ferroelectric LiO3Ta [R3c, #161], Ni_Li / DFT-HSE06 / shortest Ni–O separation, defect charge 0: 2.07 Å / displacement of Ni from the lattice site in charge state 0: 0.13 Å / shortest Ni–O separation, defect charge -1: 1.84 Å / displacement of Ni from the lattice site in charge state -1: 0.85 Å